First-principles data

- ferroelectric LiNbO₃: r²SCAN cohesive energy 6.09 eV per atom
- tetragonal CsAuI₃ perovskite: r²SCAN cohesive energy 2.42 eV per atom
- Ni2In-type MnPtGa, using the r²SCAN-relaxed structure: RPA cohesive energy 4.22 eV per atom
- rock salt NaF, using the r²SCAN-relaxed structure: diffusion Monte Carlo cohesive energy 3.96 eV per atom [experiment: cohesive energy = 761 kJ/mol (heats of formation)]
- diaspore (AlO(OH)) (Pnma): r²SCAN+rVV10 cohesive energy 5.49 eV per atom
- tetragonal Ca₁₂Al₁₄O₃₃ (I4̄): r²SCAN cohesive energy 6.16 eV per atom
- rhombohedral Na₃Sn₂ClF₆ (R3̄c): r²SCAN+rVV10 cohesive energy 4.02 eV per atom
- rock salt EuSe: r²SCAN cohesive energy 4.71 eV per atom [experiment: cohesive energy = 861.8 kJ/mol (atomisation enthalpy at 298.15 K, weighted average of three measurements, Knudsen effusion mass spectrometry)]
- CdSb-type ZnAs: r²SCAN cohesive energy 2.37 eV per atom
- CsCl-type HfRh: r²SCAN cohesive energy 6.78 eV per atom
- rock-salt EuTe (Fm-3m): r²SCAN+rVV10 cohesive energy 4.42 eV per atom
- rhombohedral Sr₃Cr₂O₈ (R3̄m): r²SCAN cohesive energy 5.41 eV per atom
- cubic double perovskite Ba₂MgWO₆: r²SCAN+rVV10 cohesive energy 6.26 eV per atom
- m-LaNbO₄: r²SCAN+rVV10 cohesive energy 7.20 eV per atom
- hexagonal NbMn₂ (P6₃/mmc): r²SCAN cohesive energy 4.34 eV per atom
- tetragonal La₅Si₃ (I4/mcm): r²SCAN+rVV10 cohesive energy 5.14 eV per atom
- bcc Mo: r²SCAN+rVV10 cohesive energy 6.00 eV per atom [experiment: cohesive energy = 158 kcal/mol (sublimation enthalpy)]
- α-LiZnPO₄: r²SCAN cohesive energy 4.87 eV per atom
- orthorhombic Ba₅In₄Te₄S₇ (Imm2): r²SCAN cohesive energy 4.03 eV per atom
- CoP2 (P21/c): r²SCAN cohesive energy 4.35 eV per atom
- α-BiB₃O₆ (C2): r²SCAN cohesive energy 6.09 eV per atom
- Cs3Bi2Br9 (P-3m1): r²SCAN+rVV10 cohesive energy 2.91 eV per atom
- CeNiC2 (Amm2): r²SCAN+rVV10 cohesive energy 6.51 eV per atom
- alpha-MnAs (P63/mmc): r²SCAN+rVV10 cohesive energy 3.72 eV per atom